monoclinic SrCr3P4O14 in P21/c, no. 14 | r²SCAN+U | formation enthalpy -2.52 eV per atom
cubic KBaCoF6 (potassium barium cobalt fluoride) in F-43m, no. 216 | r²SCAN+U | formation enthalpy -3.11 eV per atom
tetragonal Pd4Pt5 intermetallic in I4/mmm, no. 139 | r²SCAN+rVV10 | formation enthalpy -0.02 eV per atom
half-Heusler ZnNiSb | GGA-PBEsol | formation enthalpy -0.24 eV per atom
Na6Hf2O7 in C2/c | r²SCAN | formation enthalpy -2.50 eV per atom
orthorhombic K2Zn3SnP4 (potassium zinc tin phosphide) in C222, no. 21 | r²SCAN+rVV10 | formation enthalpy -0.38 eV per atom
orthorhombic Sr3Zn2Ga3 intermetallic in Cmcm, no. 63 | r²SCAN | formation enthalpy -0.42 eV per atom
orthorhombic LaIrO3 (lanthanum iridium oxide) in Pnma, no. 62 | r²SCAN | formation enthalpy -2.23 eV per atom
orthorhombic Y4ZnGa3 intermetallic in Imm2, no. 44 | r²SCAN | formation enthalpy -0.66 eV per atom
Sc3InS6 in R3 | r²SCAN+rVV10 | formation enthalpy -1.82 eV per atom
cubic Ta3Zn3N (tantalum zinc nitride) in Fd-3m, no. 227 | r²SCAN | formation enthalpy -0.55 eV per atom
rhombohedral CsBeBr3 (cesium beryllium bromide) in R3m, no. 160 | r²SCAN+rVV10 | formation enthalpy -1.54 eV per atom
monoclinic Ga2GeO5 in P21/c, no. 14 | r²SCAN+rVV10 | formation enthalpy -2.02 eV per atom
CeSi in Pnma | r²SCAN | formation enthalpy -0.74 eV per atom
Rh2MnAl in Fm-3m | r²SCAN | formation enthalpy -0.85 eV per atom
monoclinic NaCa2OsO6 (sodium calcium osmium oxide) in P21/c, no. 14 | r²SCANh | formation enthalpy -2.14 eV per atom